{"formula": "YTiF6", "sg": "Fm-3m", "case": "(110) biaxial strain, ε = -1%", "xc": "PBEsol+DMFT", "largest paramagnetic-state d-shell local moment at long times [Bohr magnetons]": 0.978, "maximum equal-time d-shell moment [Bohr magnetons]": 1.210}